First-principles data

tungsten (Im-3m, No. 229), W-site V impurity at the edge dislocation (b = 1/2⟨111⟩), 1/2⟨111⟩(110) slip system, dislocation line along ⟨112⟩, one defect every 7.7 Å along the dislocation by PBEsol → shortest interatomic distance to V at the core 2.41 Å, Löwdin Q(V), core site 0.28 e, lowest-energy site to core center distance 1.2 Å, percentage excess in Voronoi volume at its preferred site in the pristine core -2.9 %